First-principles data

LiHf3S6 [P-3m1] was studied in r²SCAN+rVV10, from the Fermi surface, where its average plasma frequency equals 2.74 eV.

monoclinic K2SbAs(101) [#14] was studied in r²SCAN+rVV10, where its surface energy equals 0.28 J m⁻².

orthorhombic HfZrC [#74] was studied in r²SCAN, where its density ρ equals 9.21 g cm⁻³, its energy above the lowest-energy combination of other phases equals 13 meV atom⁻¹ and its density of states at the Fermi energy equals 0.31 per eV per atom.

rhombohedral SnV6O12 [#148] was studied in r²SCAN, where its mean atomic volume equals 10.0 Å3/atom.

Within r²SCAN, the (001) surface of Ho3Rh3Ga8 [Immm] is found to have a WF of 4.05 eV.

RhSbTe [P213] was studied in HSE06, where its electron complexity factor (HSE06) equals 2.4, its HSE06 conduction-band effective mass in the light-mass direction equals 1.24 m_0, its HSE06 electron effective mass along the heaviest direction equals 1.24 m_0, its minimum same-k energy spacing from the lowest conduction band to the next near the conduction band minimum in HSE06 equals 0.00 eV, its assured electron Fermi-surface complexity factor N_v*K* at the HSE06 level equals 2.4 and its assured conduction-band density of states effective mass at the HSE06 level equals 2.20 m_0.

Within r²SCAN, hexagonal Sr2PdGa3 [#191] (spin-orbit: if heavy) is found to have a phonon-limited resistivity at 300 K along the most conductive direction (r2SCAN, with any spin-orbit correction) of 42.59 uOhm cm, a r2SCAN electrical resistivity anisotropy ratio (max/min, including any SOC correction) of 3.08, a phonon-limited resistivity at 77 K from the Ziman formula (r2SCAN, including any spin-orbit correction) of 11.45 uOhm cm, a r2SCAN phonon-limited temperature coefficient of resistivity α at 300 K with any correction for spin-orbit coupling of 0.345 % per K, a Drude momentum relaxation time of electrons at 300 K in r2SCAN, with any spin-orbit coupling correction included of 4.6 fs and a plasma frequency (r2SCAN, with any SOC correction) of 4.40 eV.

orthorhombic Dy2Se2S [#62] was studied in r²SCAN+rVV10, where its heat of formation equals -2.24 eV per atom.

Cs4As3 [Cmcm] was studied in r²SCAN+rVV10, where its density ρ equals 4.49 g cm⁻³, its energy above the lowest-energy combination of other phases equals 9 meV atom⁻¹ and its atomisation energy per atom equals 2.36 eV per atom.

tetragonal Pd4Pt4Sn [#139] was studied in r²SCAN+rVV10, where its heat of formation equals -0.25 eV per atom.

Within the bands' velocities (r²SCAN, with PBEsol's spin-orbit correction), HfTaAlC [P-6m2] is found to have a plasma frequency (r2SCAN, with any SOC correction) of 3.44 eV.

Within r²SCAN, rhombohedral TmZrN2 [#166] is found to have a density ρ of 9.41 g cm⁻³, an energy above the lowest-energy combination of other phases of -2 meV atom⁻¹ and a density of states at the Fermi energy of 0.23 per eV per atom.

Within MPB, on r²SCAN with the gap of HSE06, Mg2HgTe3 [Cc] is found to have a smallest distance between the centers of two waveguides for 1550 nm light of 1519 nm.

Within r²SCAN, hexagonal Hf9Re4As [#194] is found to have a rigidity modulus of 68 GPa and a Young's modulus of 177 GPa.

LiNbO3-type ZnSnO3 [R3c] was studied in a model fitted to full electron-phonon transport (PBEsol, on bands fitted to HSE06's), where its maximum n-type power factor (direction-averaged, from a model fitted to full matrix elements) equals 3.2 μW/(cm K²).

tetragonal RbNa2AsO4 [#121] was studied in HSE06, where its calculated minimum direct band gap equals 5.55 eV.

Within at 0 K, r²SCAN, monoclinic AsHS2 [#9] is found to have a maximum clamped Pockels coefficient r^S of 6.11 pm/V, a highest ratio of constant-strain n³r to relative permittivity along the field of 11.67 pm/V and a n³r^S in the optimum orientation of 90.2 pm/V.

tetragonal Nd4ZnSe3 [#139] was studied in r²SCAN (remark: 4f levels left out), where its calculated band gap equals 0.00 eV.

monoclinic Li2ZrO3 [#15] was studied in r²SCAN, where its K_0 equals 110 GPa.

Within r²SCAN, Mg2Cd3TeS4 [Cmc21] is found to have a mean atomic volume of 25.9 Å3/atom.

Within r²SCAN+rVV10, hexagonal Ir2SnSb [#187] is found to have a density ρ of 13.48 g cm⁻³, an energy above the lowest-energy combination of other phases of 28 meV atom⁻¹, an atomisation energy per atom of 5.62 eV per atom and a density of states at the Fermi energy of 0.40 per eV per atom.

Within r²SCAN+rVV10 with the gap of HSE06, with independent particles, monoclinic MgHg2Te3 [#9] is found to have a max. principal optical refractive index extrapolated to zero photon energy of 2.97 and an oscillator energy in the single-oscillator model of refractive index dispersion of 3.1 eV.

cubic Sm2Ti2O7 [#227] was studied in PBEsol (remark: 4f moments left out), where its net magnetization equals 0.00 μ_B/atom.

Within r²SCAN, cubic Y2Zr2O7 [#227] is found to have a density ρ of 5.43 g cm⁻³, an energy above the lowest-energy combination of other phases of 54 meV atom⁻¹ and an atomisation energy per atom of 7.36 eV per atom.